oxygen vacancy with incorporated sulfur near the interface between amorphous La2O3 and the amorphous SiO2 beneath it, within non-crystalline La2O3, 1.8 Å from interface no. 1 | hybrid DFT (HSE06) (remark: one site in one model; the defect moves or rebonds away from this site; its depth differs with its charge; this method missed its lab check) | isotropic 33S hyperfine parameter at the most spin-polarized atom in charge state +1 54.7 MHz